First-principles data

We ran GGA-PBEsol on Cd3ZnS4 in I-42m, #121 (remark: without LO-TO splitting) and found that its top zone-centre optical mode is 302 1/cm.
We ran PET-MAD-S 1.6 (machine-learned potential) on Cs2Mg2PBi in P4mm, #99 (remark: without LO-TO splitting) and found that its top zone-centre optical mode is 285 1/cm.
When F in R-3m, #166 (at 2 GPa) is calculated with DFT-LDA (remark: without LO-TO splitting), the top zone-centre optical mode is 985 1/cm.
When Ca3AlN in Pm-3m, #221 (on the lattice of Ca3GaN) is calculated with DFT-LDA (remark: without LO-TO splitting), the top zone-centre optical mode is 317 1/cm.
We ran r2SCAN meta-GGA on YTiC in P4/nmm, #129 (on the lattice of YTiO) (remark: without LO-TO splitting) and found that its top zone-centre optical mode is 758 1/cm.
We ran MACE-MPA-0 (machine-learned potential) on Zr6HfAl in P-6m2, #187 (remark: without LO-TO splitting) and found that its top zone-centre optical mode is 181 1/cm.
We ran EAM (force field) on Au3Cu5 in Cmmm, #65 (-2.4% biaxial strain in the (001) plane) (remark: without LO-TO splitting) and found that its top zone-centre optical mode is 236 1/cm.
We ran GGA-PBEsol on InGa2As2Sb in P3m1, #156 (remark: without LO-TO splitting) and found that its top zone-centre optical mode is 245 1/cm.
We ran GGA-PBEsol on BaCu4As2 in Cmmm, #65 (at 20 GPa) (remark: without LO-TO splitting) and found that its top zone-centre optical mode is 313 1/cm.
When NaLiH4O2BrI in Pm, #6 is calculated with r2SCAN meta-GGA (remark: without LO-TO splitting), the top zone-centre optical mode is 3577 1/cm.
When SrGe2Se3 in P-3m1 is calculated with GGA-PBEsol (remark: without LO-TO splitting), the top zone-centre optical mode is 191 1/cm.
When CdMg3SeTe3 in P3m1, #156 is calculated with HSE06 hybrid DFT (remark: without LO-TO splitting), the top zone-centre optical mode is 301 1/cm.
When Zn2Al in Cmmm, #65 (on the lattice of Ag2Al) is calculated with HSE06 hybrid DFT (remark: without LO-TO splitting), the top zone-centre optical mode is 219 1/cm.
When TaV3P2 in I4mm, #107 is calculated with HSE06 hybrid DFT (remark: without LO-TO splitting), the top zone-centre optical mode is 459 1/cm.
We ran SevenNet-l3i5 (machine-learned potential) on BaSnS3 in C2/m, #12 (remark: without LO-TO splitting) and found that its top zone-centre optical mode is 330 1/cm.
When LaIrCo2 in C2/m is calculated with r2SCAN meta-GGA (remark: without LO-TO splitting), the top zone-centre optical mode is 258 1/cm.
When V3Se2 in I4/mmm, #139 is calculated with r2SCAN+rVV10 (remark: without LO-TO splitting), the top zone-centre optical mode is 371 1/cm.
When Al4PAs3 in P-4m2, #115 is calculated with GFN1-xTB (tight binding) (remark: without LO-TO splitting), the top zone-centre optical mode is 408 1/cm.
When orthorhombic SnS in Pnma, #62 (+3% biaxial strain in the (001) plane) is calculated with HSE06 hybrid DFT (remark: without LO-TO splitting), the top zone-centre optical mode is 301 1/cm.
We ran PET-OMat-S (machine-learned potential) on TaAu in P4/nmm, #129 (on the lattice of TaPt) (remark: without LO-TO splitting) and found that its top zone-centre optical mode is 160 1/cm.
We ran PET-MAD-S 1.6 (machine-learned potential) on HfTiCN in Pmma, #51 (remark: without LO-TO splitting) and found that its top zone-centre optical mode is 783 1/cm.
When HfAu3 in I4/mmm is calculated with MACE-MPA-0 (machine-learned potential) (remark: without LO-TO splitting), the top zone-centre optical mode is 134 1/cm.
When HfSSe in P3m1, #156 is calculated with rVV10 (remark: without LO-TO splitting), the top zone-centre optical mode is 308 1/cm.
When La2NiCuC in P4/mmm, #123 is calculated with HSE06 hybrid DFT (remark: without LO-TO splitting), the top zone-centre optical mode is 738 1/cm.
We ran GGA-PBEsol on GaAl4N5 in I-4, #82 (remark: without LO-TO splitting) and found that its top zone-centre optical mode is 721 1/cm.
When Ba2Pt2SnSbGe4 in Amm2 is calculated with GGA-PBEsol (remark: without LO-TO splitting), the top zone-centre optical mode is 222 1/cm.
We ran GFN1-xTB (tight binding) on SiGe4C in P3m1, #156 (+2.25% uniaxial strain along [1-100], other dimensions held) (remark: without LO-TO splitting) and found that its top zone-centre optical mode is 529 1/cm.
When ZrPtSi in Pnma, #62 is calculated with GGA-PBEsol (remark: without LO-TO splitting), the top zone-centre optical mode is 388 1/cm.
When AlP (F-43m) is measured, the zone-centre TO phonon is 439 cm⁻¹ (sphalerite, 298 K). When zinc-blende AlP is calculated with GGA-PBEsol (remark: without LO-TO splitting), the top zone-centre optical mode is 434 1/cm.
We ran r2SCAN meta-GGA on Ba2TiTaO6 in Fm-3m (remark: without LO-TO splitting) and found that its top zone-centre optical mode is 736 1/cm.
We ran GGA-PBEsol on HfPdCuIn in F-43m, #216 (+4.5% biaxial strain in the (110) plane) (remark: without LO-TO splitting) and found that its top zone-centre optical mode is 174 1/cm.
We ran GGA-PBEsol on Cs2PtF4Cl2 in I4/mmm, #139 (-1% uniaxial strain along [001]) (remark: without LO-TO splitting) and found that its top zone-centre optical mode is 554 1/cm.